Crystal, Case, Method, Remark, Kinetic energy of the slab (at 1 fs) [eV], Kinetic energy of the slab (at 5.9 fs) [eV], Kinetic energy of the slab (at 10.9 fs) [eV], Kinetic energy of the slab (at 16.4 fs) [eV], Kinetic energy of the slab (at 19 fs) [eV], Kinetic energy of the slab (at 25.4 fs) [eV]
(0001) facet of a graphite crystal, "one impact of a neutral 36 eV Ar atom, incidence ⊥ surface, two top-layer C atoms 0.70 and 0.72 Å off the incident axis, slab T = 0 K, depth from the top host atom (+ below, − above)", r2SCAN molecular dynamics, "one trajectory, not a mean", 0.00, 0.00, 0.08, 1.75, 4.43, 12.95